First-principles data

We ran r2SCAN on the zirconium tungsten molybdenum oxide ZrWMoO₈ (R3) and found that its calculated smallest valence-to-conduction band separation at the same k-point is 3.52 eV and its calculated SOC-corrected band gap is 3.37 eV.
When rhodochrosite (MnCO3) (R-3c) is calculated with GW (G₀W₀@r²SCAN), the calculated smallest valence-to-conduction band separation at the same k-point is 6.44 eV, the calculated SOC-corrected band gap is 6.34 eV, the Z_VBM is 0.76 and the Z(CBM) is 0.78.
When NaV6O11 (Cmc21) is calculated with r²SCAN+U, the opposite-spin valence band edge below the VBM is 2.19 eV and the conduction band edge splitting ΔE_c between spin channels is 0.75 eV.
We ran r2SCAN on the potassium copper palladium sulfide KCuPdS₅ (P2₁/m) and found that its S 3p orbital occupancy per atom is 4.4 and its normalized first moment of the occupied S 3p projected density of states about the VBM is -3.98 eV.